1. 4H-SiC (space group P63mc, no. 186), magnesium substituting for silicon next to boron substituting for carbon, hexagonal (h) Si site and quasicubic (k) C site, spin moment 2 μB (q = +1) and 1 μB (q = 0), metastable at q = +1: HISS (remark: one charge is never the lowest (negative U); such values missed their lab check) luminescence band width at 0 K for capture of an electron by the defect with charge +1 0.43 eV
2. crystalline SiGe (F-43m) containing 6.25 Zn_Ge impurities per hundred Ge sites (1.5×10²¹ cm⁻³), neutral dopants arranged periodically in an ordered alloy, fixed undoped r2SCAN cell, without spin-orbit interaction: LAK on r2SCAN geometries (remark: the same calculation in HSE06 missed its lab check) rigid-band optical mass of the undoped host at the same hole density 0.405 m0, rigid-band unscreened plasma energy of the pristine host at equal hole density 3.16 eV
3. reaction Ir(CH2CHCHCH2)Cp(g) + CH3OH(g) → Ir(s) + 9/2 C2H2(g) + CO(g) + 3 H2(g): ωB97M-V with measured sublimation enthalpies (remark: this method missed its lab check) reaction enthalpy at 298 K 9.28 eV
4. θ-Al2O3 (space group C2/m, no. 12), aluminum vacancy next to nitrogen substituting for oxygen, charge +3, spin 1/2, on the Al site with 4 O at a mean 1.77 Å and the O site with 3 Al at a mean 1.83 Å, about Cs symmetry, nucleus: Al with 6 O at 1.82 to 2.17 Å, 3.08 Å from the atom with the most spin: HSE06 hybrid DFT (remark: the isotropic part lacks core polarization) principal ²⁷Al hyperfine coupling of smallest magnitude 3.51 MHz, intermediate-magnitude principal component of A(²⁷Al) 3.66 MHz, largest-magnitude principal value of the ²⁷Al hyperfine tensor 6.91 MHz
5. WSe2 in monolayer form, etch step O3(g) → O (on 1 Se) + O2 (near the surface, with no covalent bond to it) (O3 breaking its O-O bond), simulation cell with a 1.51 nm² cross-section parallel to the surface: transition-state theory on RPBE//r2SCAN+rVV10 (remark: not checked against measurements; a spin crossing wasn't calculated) log10 of the gas-surface reaction rate per open site in s⁻¹ at 1 Torr and 25 °C, gas phase as the initial state -10.6, log10 of the gas-surface reaction rate per open site in s⁻¹ at 1 Torr and 250 °C, gas phase as the initial state -4.7, log10 of the gas-surface reaction rate per open site in s⁻¹ at 1 Torr and 600 °C, gas phase as the initial state -1.4
6. MgZnSe2 (space group P-4m2), interstitial Fe, an ordered alloy: r2SCAN+rVV10 nearest-neighbour Fe–Se distance, charge state +3 2.42 Å, nearest-neighbour Fe–Se distance, charge state +2 2.48 Å, nearest-neighbour Fe–Se distance, charge state +1 2.40 Å, nearest-neighbour Fe–Se distance, charge state 0 2.28 Å
7. zircon (ZrSiO4), interstitial indium diffusion, path: the lowest for long-range travel along one line, charge +1: r2SCAN meta-GGA (remark: not checked against measurements) diffusion barrier at -1.5% volume change under isotropic (hydrostatic) strain 0.183 eV, diffusion barrier at +1.5% volume change under isotropic (hydrostatic) strain 0.175 eV, migration energy at -2% biaxial strain in the (001) plane 0.171 eV, migration energy at +2% biaxial strain in the (001) plane 0.169 eV, migration energy at -1% strain under uniaxial stress along [100], most favorable orientation 0.261 eV, migration energy at +1% strain under uniaxial stress along [100], most favorable orientation 0.269 eV
8. ZnO (P63mc) with Mo on 6.25% of the Zn sites (2.6×10²¹ cm⁻³), periodic array of neutral dopants, at the undoped r2SCAN lattice, site symmetry m, no spin-orbit coupling: LAK on r2SCAN geometries (remark: not checked against measurements; another form is close in energy, and other methods may prefer it) computed ⟨E⟩ − E_v of the majority-spin impurity band in the bandgap 1.08 eV, computed energy of the in-gap impurity band bottom in the majority-spin channel with respect to the valence band edge 0.93 eV, computed energy from the top of the valence band to the top of the majority-spin impurity band within the bandgap 1.26 eV, occupancy of the majority-spin in-gap impurity band 100 %, weight of the majority-spin in-gap impurity states on the Mo site 73 %, contribution of the atoms neighboring Mo to the majority-spin in-gap impurity band 16 %
9. adsorbed WF6 on tetragonal WSi2(112) (Si termination, 6.4 Cl/nm² preadsorbed), 1.24 nm² of surface per periodic cell: optB88-vdW//rev-vdW-DF2 (remark: the same calculation in rev-vdW-DF2 missed its lab check on clean surfaces; the surface itself rearranges; the layer has a lower arrangement that the search missed; may include a further rebuilding of the surface) adsorption energy E_ads (negative = bound) -0.43 eV
10. W5Si3 (space group I4/mcm, no. 140), W5Si3 structure, sheared on the (110) plane in the [1-11] direction, all other stresses zero: r2SCAN meta-GGA (remark: this method missed its lab check) ideal shear strength (first maximum of the true stress) 19.0 GPa, ideal-strength-to-shear-modulus ratio 0.132
11. amorphous In-Ga-Zn oxide (In:Ga:Zn = 3:2:1), O atom (bonded to 2 In, 1 Ga and 1 Zn; 2.53 Å from the defect) at an O vacancy (charge +2; the missing O was bonded to 1 In, 1 Ga and 1 Zn; nearest metals Ga at 2.2 Å, In at 2.5 Å, Zn at 2.6 Å, In at 3.1 Å and Ga at 3.5 Å): r2SCAN meta-GGA (remark: not checked against measurements; a learned potential made the glass; without the cell's charged background, about 0.2 eV higher per unit of positive charge; with the core hole its sign may differ) initial-state O 1s core-level binding energy shift relative to the O average in the defect-free film 1.33 eV, initial-state oxygen 1s core-electron binding energy minus that of the same atom without the defect 0.65 eV
12. O interstitial close to the Si(001)/HfO2 interface, 0.6 Å into the Si from interface 2, the lower (001) face of Si against HfO2, bonded to 2 Si at charge 0, bonded to 1 Hf + 1 Si at charge -2: r2SCAN meta-GGA (remark: one site in one model; shallow levels aren't counted) charge state of lowest formation energy over the whole Si band gap 0.00 e
13. O interstitial in amorphous InGaZnO4 (cooling rate 3 K/ps): r2SCAN meta-GGA (remark: a learned potential made the glass; not checked against measurements; it may sooner change its charge at some sites; a lower hop is often missed) standard deviation over sites of the lowest single-hop barrier (charge -2, the spare oxide ion moves on) 0.36 eV
14. bond-breaking step CH3CH2OH* → CH3CH2O* + H* on chlorine-precovered ruthenium (0001), 5.9 Cl nm⁻², 1.02 nm² of surface per periodic cell: harmonic transition-state theory on RPBE//rev-vdW-DF2 log10 k_f(200 °C) in s⁻¹ 3.4, log10 k_f(300 °C) in s⁻¹ 5.0, log10 k_f(400 °C) in s⁻¹ 6.2, log10 k_b (s⁻¹ per site, unit coverages) at 300 °C 8.4
15. wurtzite-structure AlN containing 12.5 at.% magnesium and 4.17 at.% tungsten relative to total cations, no applied stress, one quasirandom Al40Mg6W2N48 supercell, lowest-energy route found for polarity inversion of 48 f.u., path unconstrained: DFT (PBEsol) (remark: not checked against measurements) transition-state energy for polarization switching, relative to the initial polar state 72.0 meV per formula unit
16. Pt(111)/w-Al0.67Sc0.33N(0001)/Pt(111) capacitor in short circuit, 8 cation planes thick, ordered alloy with zigzag chains of the rarer cation, fcc Pt strained to fit the film, abrupt single-domain model, polarized from bottom to top, with one added H atom in the bottom electrode, one per 55 Å², neutral cell: r2SCAN+rVV10 (remark: not checked against measurements) nearest-neighbour Pt distance of the extra H after relaxation 1.82 Å
17. argutite (GeO2), manganese in an interstitial position: HSE06 hybrid DFT (remark: a lower state may be missing; a further charge may be stable; this method missed its lab check) maximum stable charge state 4 e, minimum stable charge state 0.00 e
18. a bilayer of BiTeI (Te-Bi-I from the bottom) sliding from AbC AbC to AbC BcA stacking, sites lettered from the bottom, anions in capitals: DFT-LDA (remark: not checked against measurements) lattice constant a (taken from the isolated layer and kept fixed) 4.281 Å, change in the electrostatic potential discontinuity, top-side minus bottom-side vacuum 33.3 mV, 2D ferroelectric polarization (half the magnitude of the out-of-plane dipole change per area on switching) 0.147 pC/m, ΔE_slide out of AbC AbC stacking 33.51 meV per unit cell, area-normalised sliding barrier from the AbC AbC stacking 2.111 meV Å⁻², energy barrier for sliding out of AbC BcA stacking 15.65 meV per unit cell
19. gaseous Si(OMe)3(dmp), name: (3-dimethylaminopropyl)trimethoxysilane: G0W0@ωB97X-D3(BJ)//ωB97X-D3(BJ) IE of occupied level 13, numbered from the top with degenerate levels merged 14.6 eV, IE of occupied level 14, numbered from the top with degenerate levels merged 14.6 eV, IE of occupied level 15, numbered from the top with degenerate levels merged 15.0 eV, IE of occupied level 16, numbered from the top with degenerate levels merged 15.2 eV, IE of occupied level 17, numbered from the top with degenerate levels merged 15.3 eV, IE of occupied level 18, numbered from the top with degenerate levels merged 15.4 eV
20. monoclinic ZrO2 (space group P21/c), Cl on O's site next to La on Zr's site, charge -1, spin 1/2, on the O site with 3 Zr at a mean 2.09 Å, about C1 symmetry, nucleus: Cl with 2 Zr at 2.46 to 2.49 Å, 2 O at 2.60 to 2.67 Å and 1 La at 2.78 Å, part of the defect, 2.49 Å from the atom with the most spin: PBEsol on HSE06 geometries (remark: the sign means little, as η is near 1) ³⁵Cl quadrupole coupling constant -12.4 MHz
21. gaseous SiMe3(OEt), name: ethoxytrimethylsilane: binary-encounter-Bethe (BEB) theory on G0W0 levels//ωB97X-D3(BJ) (remark: not checked against measurements) ionization rate constant K_iz for Maxwellian electrons at T_e = 2 eV 3.3e-16 m³/s, ionization rate constant K_iz for Maxwellian electrons at T_e = 3 eV 3.2e-15 m³/s, ionization rate constant K_iz for Maxwellian electrons at T_e = 5 eV 2.4e-14 m³/s, ionization rate constant K_iz for Maxwellian electrons at T_e = 10 eV 1.3e-13 m³/s
22. amorphous InGaZnO_x (In/Ga/Zn molar ratio 5/1/6), In atom (bonded to 5 O; 3.53 Å from the defect) at an O vacancy with one H 3.7 Å away (charge -1; as H on metal; the missing O was bonded to 2 In and 2 Zn; the metals nearest to the vacant site are Zn at 1.8 Å, In at 2.0 Å, Zn at 2.3 Å, In at 2.7 Å and In at 3.4 Å): HSE06 on r2SCAN geometries (remark: such values missed their lab check, which had only other elements; a learned potential made the glass; it may ionize in a larger cell; metals trap two of the electrons, and in HSE06 such forms are almost never as stable as charge +1) ¹¹⁵In quadrupolar coupling constant C_Q 233 MHz
23. amorphous In-Zn-O with In:Zn = 1:1, Zn atom (with a share of the trapped electrons; neighbours O at 1.98 and 1.98 Å; H at 1.67 Å; nearest metal In at 2.57 Å; 1.53 Å from the defect) at an O vacancy with one H 2.0 Å away (charge -1; as H on metal; the missing O was bonded to 3 In and 1 Zn; the metals nearest to the vacant site are Zn at 1.5 Å, In at 2.0 Å, In at 2.3 Å, In at 2.8 Å and In at 3.0 Å): r2SCAN meta-GGA (remark: such values missed their lab check; a learned potential made the glass; it may ionize in a larger cell; metals trap two of the electrons, and in HSE06 such forms are almost never as stable as charge +1) zinc-67 quadrupolar coupling C_Q -8.6 MHz, EFG tensor asymmetry 0.47
24. Al8SbAs7 (space group F-43m), interstitial Mo, an ordered alloy: DD-RSH-CAM (remark: a lower state may be missing; a further charge may be stable; this method missed its lab check) maximum stable charge state 2 e, minimum stable charge state 0.00 e